Computed values

Q: What does DFT-HSE06 give for a vacancy of Hf next to interstitial H in monoclinic HfO2 (space group P21/c) (in its lowest form at each charge) (remark: not checked against measurements)?
A: The trace of the relaxation volume tensor for q = -1, EF at the VBM is 1.1 Å³, the charge-state -1 relaxation volume, Fermi level pinned to the conduction band edge is 1.0 Å³, the linear strain dependence of the formation energy under in-plane biaxial tension on (001), defect charge -1, Fermi level pinned at the valence band edge is -50 meV/% and the strain derivative of the defect formation energy under uniaxial tension along [100], charge state -1, Fermi level at the VBM is -62 meV/%.

Task: estimate the DFT-HSE06 result for interstitial C next to interstitial O in 4H-SiC (space group P63mc) (in its lowest form at each charge) (remark: not checked against measurements).
Answer: Ω_rel at q = 0 17.7 Å³, dE_f/dε for biaxial strain in the (001) plane, tension positive, q = 0 -290 meV/%, strain derivative of the defect formation energy for uniaxial stress along [100] (tensile strain positive), charge state 0, minimum over defect orientations -166 meV/% and dE_f/dε for uniaxial stress ∥ [100] (ε > 0 in tension, q = 0, max. over orientations) -18 meV/%

Q: What does DFT-r2SCAN give for Y substituting for Si (YSi) in zinc blende Si0.5Ge0.5 (space group F-43m, #216) (ordered phase of the alloy, minimum-energy defect configuration at each q) (remark: not checked against measurements)?
A: The trace of the relaxation volume tensor for q = +1, EF at the VBM is 14.3 Å³, the charge-state +1 relaxation volume, Fermi level pinned to the conduction band edge is 11.5 Å³, the lowest (most negative or least positive) strain derivative of the formation energy among defect orientations, (001) biaxial tension, charge state +1, Fermi level at the valence band maximum is -164 meV/%, the maximum dE_f/dε over defect orientations for biaxial tensile strain in the (001) plane, q = +1, EF at the VBM is -64 meV/%, the rate of change of the formation energy with uniaxial-stress tensile strain along [110], q = +1, Fermi energy at the valence band edge, lowest value over orientations is -107 meV/% and the max. dE_f/dε over orientations (uniaxial stress ∥ [110], tensile ε > 0, q = +1, EF = E_VBM) is -31 meV/%.

Task: estimate the DFT-r2SCAN result for B on Al's site next to interstitial N in wurtzite AlN (space group P63mc) (in its lowest form at each charge) (remark: not checked against measurements).
Answer: trace of the relaxation volume tensor for q = -1, EF at the VBM 0.7 Å³, charge-state -1 relaxation volume, Fermi level pinned to the conduction band edge -6.1 Å³, linear strain dependence of the formation energy under in-plane biaxial tension on (001), defect charge -1, Fermi level pinned at the valence band edge -140 meV/%, rate of change of the formation energy with uniaxial-stress tensile strain along [100], q = -1, Fermi energy at the valence band edge, lowest value over orientations -96 meV/% and max. dE_f/dε over orientations (uniaxial stress ∥ [100], tensile ε > 0, q = -1, EF = E_VBM) 42 meV/%

Task: estimate the DFT-r2SCAN result for interstitial O (O_i) in diamond (carbon) (at the global minimum of its migration energy profile) (remark: this method missed its lab check).
Answer: Ω_rel at q = 0 10.0 Å³

Task: estimate the DFT-r2SCAN result for Li on Ga's site next to O on N's site in wurtzite GaN (space group P63mc) (in its lowest form at each charge) (remark: not checked against measurements).
Answer: Ω_rel at q = 0 0.7 Å³, dE_f/dε for biaxial strain in the (001) plane, tension positive, q = 0 -63 meV/%, strain derivative of the defect formation energy for uniaxial stress along [100] (tensile strain positive), charge state 0, minimum over defect orientations -22 meV/% and dE_f/dε for uniaxial stress ∥ [100] (ε > 0 in tension, q = 0, max. over orientations) -21 meV/%

Task: estimate the DFT-HSE06 result for Mn substituting for B (MnB) in c-boron nitride (lowest-energy configuration for each charge state) (remark: the spin is unsure; not checked against measurements).
Answer: trace of the relaxation volume tensor for q = +1, EF at the VBM 8.3 Å³, charge-state +1 relaxation volume, Fermi level pinned to the conduction band edge 8.8 Å³, lowest (most negative or least positive) strain derivative of the formation energy among defect orientations, (001) biaxial tension, charge state +1, Fermi level at the valence band maximum -342 meV/%, maximum dE_f/dε over defect orientations for biaxial tensile strain in the (001) plane, q = +1, EF at the VBM -296 meV/%, rate of change of the formation energy with uniaxial-stress tensile strain along [110], q = +1, Fermi energy at the valence band edge, lowest value over orientations -173 meV/% and max. dE_f/dε over orientations (uniaxial stress ∥ [110], tensile ε > 0, q = +1, EF = E_VBM) -149 meV/%

Task: estimate the DFT-r2SCAN result for Li on In's site in bixbyite In2O3 (space group Ia-3) (in its lowest form at each charge) (remark: not checked against measurements).
Answer: trace of the relaxation volume tensor for q = -2, EF at the VBM -0.2 Å³, charge-state -2 relaxation volume, Fermi level pinned to the conduction band edge -11.0 Å³, lowest (most negative or least positive) strain derivative of the formation energy among defect orientations, (001) biaxial tension, charge state -2, Fermi level at the valence band maximum -3 meV/%, maximum dE_f/dε over defect orientations for biaxial tensile strain in the (001) plane, q = -2, EF at the VBM 5 meV/%, rate of change of the formation energy with uniaxial-stress tensile strain along [110], q = -2, Fermi energy at the valence band edge, lowest value over orientations -6 meV/% and max. dE_f/dε over orientations (uniaxial stress ∥ [110], tensile ε > 0, q = -2, EF = E_VBM) 9 meV/%

Q: What does DFT-r2SCAN give for a substitutional Sb dopant (SbAl) in aluminum (Al) (space group Fm-3m, #225)?
A: The point-defect relaxation volume from a 216-site supercell calculation is 12.9 Å³ and the nearest defect atom–Al distance is 2.92 Å.

Task: estimate the DFT-r2SCAN result for Mo substituting for Co (MoCo) in B20 cobalt monosilicide (remark: not checked against measurements).
Answer: relaxation volume 11.1 Å³, m_loc (solute) 0.1 Bohr magnetons, change in total magnetic moment due to the defect 2.4 Bohr magnetons, slope of the defect formation energy versus biaxial strain in the (001) plane (tensile positive) -210 meV/% and ∂E_form/∂ε for [100] uniaxial loading with free lateral relaxation, tensile strain positive -76 meV/%

Q: What does DFT-r2SCAN give for the Si vacancy (VSi) in pentatungsten trisilicide (W5Si3) (space group I4/mcm, #140) (Si at the 8h position)?
A: The point-defect relaxation volume from a 192-site supercell calculation is -4.7 Å³ and the shortest vacancy–W distance is 2.48 Å.

Q: What does DFT-r2SCAN give for off-center H on the Ni site in nickel monoaluminide (NiAl) (space group Pm-3m, #221)?
A: The point-defect relaxation volume from a 216-site supercell calculation is -1.0 Å³, the nearest defect atom–Ni distance is 1.54 Å, the Δr(H), displacement of the defect atom from the site centre is 1.30 Å and the net atomic charge of the H defect atom from Bader analysis is -0.70 e.

Task: estimate the DFT-r2SCAN result for Br bound to the Si vacancy in titanium disilicide (TiSi2) (space group Fddd, #70) (Br coordination: 5 Ti + 9 Si) (remark: rough, from a coarse k-mesh).
Answer: relaxation volume 6.2 Å³

Q: What does DFT-HSE06 give for N substituting for O (NO) in cubic yttrium oxide (space group Ia-3, #206) (lowest-energy configuration for each charge state) (remark: not checked against measurements)?
A: The trace of the relaxation volume tensor for q = +2, EF at the VBM is 5.5 Å³ and the charge-state +2 relaxation volume, Fermi level pinned to the conduction band edge is 14.8 Å³.

Task: estimate the DFT-r2SCAN result for Ni substituting for Cu (NiCu) in theta-copper dialuminide (space group I4/mcm, #140) (remark: not checked against measurements).
Answer: relaxation volume -2.8 Å³, slope of the defect formation energy versus biaxial strain in the (001) plane (tensile positive) 19 meV/% and ∂E_form/∂ε for [100] uniaxial loading with free lateral relaxation, tensile strain positive 6 meV/%

Task: estimate the DFT-r2SCAN result for Si on Ga's site next to a vacancy of Ga in InGaZnO4 (space group P2/m) (with its cations ordered, in its lowest form at each charge) (remark: not checked against measurements).
Answer: trace of the relaxation volume tensor for q = -2, EF at the VBM -0.2 Å³, charge-state -2 relaxation volume, Fermi level pinned to the conduction band edge -6.5 Å³, linear strain dependence of the formation energy under in-plane biaxial tension on (001), defect charge -2, Fermi level pinned at the valence band edge -105 meV/% and strain derivative of the defect formation energy under uniaxial tension along [100], charge state -2, Fermi level at the VBM 16 meV/%